First-principles data

r2SCAN predicts that VAu4 (No. 12) (+2% biaxial strain in the (100) plane) has a maximum distance from V to its first-shell neighbors of 2.917 Å and an ε_zz (z normal to the (100) plane) of -2.569 %.
r2SCAN gives Ti3VRu2Si4 (No. 38) a maximum distance from V to its first-shell neighbors of 3.225 Å.